{"formula": "VRu4Ge3", "sg": "I4/mmm, no. 139", "xc": "DFT-r2SCAN", "formation enthalpy [eV per atom]": -0.30}
{"formula": "V4Nb3", "sg": "R-3m, no. 166", "xc": "MACE-MPA-0 (machine-learned potential)", "remark": "doubtful: it relaxed to a cell whose proportions differ from the given one's by over 8%", "formation enthalpy [eV per atom]": 0.06}